First-principles data

| compound | space group | case | method | remark | lowest ω_opt(Γ) (< 0 if imaginary) [cm-1] |
|---|---|---|---|---|---|
| Ge4Ni4Y3 | Immm | - | MACE-MPA-0 (machine-learned potential) | - | 62.18 |
| Cs2SnCl5Br | I4mm | - | PBEsol | - | 41.53 |
| Al5Pt2Ti | P2/m | - | MACE-MPA-0 (machine-learned potential) | - | 60.34 |
| BiCu6Sn | P-6m2 | - | SevenNet-l3i5 (machine-learned potential) | - | 46.18 |
| C3H5NTe2 | P-1 | at the lattice parameters of C3H5NSe2 | HSE06+D3(BJ) | - | 46.00 |
| CoNiPb2Zr2 | P-4m2 | - | PBEsol | - | 67.37 |
| Co3Fe4Pt | C2/m | - | SevenNet-0 (machine-learned potential) | - | 75.85 |
| MgTe2Zr | P6_3/mmc | - | PBEsol | - | 54.00 |
| AsB6P2Sb3 | P3m1 | - | SevenNet-l3i5 (machine-learned potential) | - | 57.02 |
| TaNbMo2 | Pmmm | -3% biaxial strain in the (010) plane, other dimensions held | MACE-MPA-0 (machine-learned potential) | - | 167.0 |
| Cr4Cd2CAs | P-3m1 | - | PBEsol | not the ground state; doubtful | 58.54 |
| MoO5Ta | P4/nmm | - | MACE-MPA-0 (machine-learned potential) | - | 40.49 |